Calculated properties

formula	space group	method	energy of formation [eV per atom]	expt.
ZnO	F-43m	r2SCANh	-1.66	ZnO (zincite, P63mc): formation enthalpy -83.7 kcal/mol, or -1.81 eV/atom (298 K)